DFT results

monoclinic PtBa<sub>4</sub>P(0 0 1) [C2/c], 6.3 Å slab by r2SCAN+SOC -> work function φ 2.3 eV
MnNi2Ga3 [P4/mmm], (110) surface, 3.9 Å film by r²SCAN -> work function φ 4.5 eV
rhombohedral Al<sub>3</sub>CuNi(11-20) [R3m], 8.3 Å slab by r2SCAN+rVV10 -> work function φ 4.4 eV
Zr2CoGa3, (10-10) film, about 9 Å thick (on the ordered crystal's own axes), with Si for the outermost Ga by LDA -> work function φ 3.9 eV